DFT (r2SCAN) gives AcIr3Ga2 (P6/mmm, #191) a G-modulus of 88 GPa and a Young's modulus of 227 GPa.
DFT (r2SCAN) predicts that K2CuVSe4 (Fddd, #70) has a G-modulus of 11 GPa and a Young's modulus of 27 GPa.
r²SCAN+rVV10 gives YbNiSn (Pnma) a G-modulus of 35 GPa and a Young's modulus of 94 GPa.
r²SCAN+U+rVV10 gives Ba16MgMn7I48 (P-1, #2) a G-modulus of 9 GPa and a Young's modulus of 24 GPa.
DFT (r2SCAN) predicts that Fe14AlSi (P4/mmm, #123) has a G-modulus of 69 GPa and a Young's modulus of 182 GPa.
r²SCAN+U gives BaFe2(PO4)2 (P2_1/c, #14) a G-modulus of 35 GPa and a Young's modulus of 92 GPa.
r²SCAN+rVV10 predicts that SrAg6Si2 (P4/mmm, #123) has a G-modulus of 35 GPa and a Young's modulus of 93 GPa.
r²SCAN+rVV10 gives Sc7SbS5 (Cmcm, #63) a G-modulus of 51 GPa and a Young's modulus of 130 GPa.